At the DFT (LDA) level, LiCdBN₂ [I-4m2] shows an elastic-constant Debye temperature T_D of 303.2 K.

According to rVV10, the hafnium zirconium titanium telluride HfZr₂TiTe₈ [P2/m] (at 4 GPa) has a volume per atom of 27.7 Å³/atom.

According to Stillinger-Weber (force field), Cd5HgSSe5 [P3m1] has a C44 of 27.50 GPa, a Hill-averaged Poisson ratio of 0.270, an aggregate compressional wave velocity V_P of 3.975 km s⁻¹, a transverse elastic wave velocity in the polycrystal of 2.232 km s⁻¹ and an elastic-constant Debye temperature T_D of 245.8 K.

At the HSE06+D3(BJ) level, the zirconium titanium telluride ZrTi₄Te₁₀ [P-3m1] shows a theoretical E_gap of 0.00 eV.

At the PBEsol+DMFT level, MoWAl₂Co₄ intermetallic [Amm2] shows a theoretical E_gap of 0.00 eV.

According to DFT (PBEsol), MoIrCo5Al [Amm2] (-1.5% biaxial strain in the (100) plane, other dimensions held) (remark: doubtful: the average over energy may be far from the value at the Fermi level itself, and can even change the other way) has an electronic density of states near the Fermi level (within about 0.2 eV) of 1.161 states/eV per atom.

At the r²SCAN+D3(BJ) level, C₁₁H₆ClO₃P [P-1] (at 3 GPa) shows a frequency of the lowest Γ-point optical mode (negative values denote imaginary frequencies) of 52.99 cm^-1.

At the DFT (r2SCAN) level, BaAs₂O₆ [C2/c] (uniaxial strain ∥ [001]: +1.5%) shows an average electron effective mass of 0.51 m0.